Simulation summary

crystal; symmetry; case; functional; remark; result
ZnSn3O4; P4mm; on the lattice of CdSn3O4; HSE06@PBE; -; calculated minimum vertical band gap 2.345 eV
Ge9Si; R3m, rhombohedral; -1.5% biaxial (0001) strain at constant perpendicular cell length; PBEsol; doubtful: the gap is so narrow that the bands may be inverted; m_e* 0.12 m_0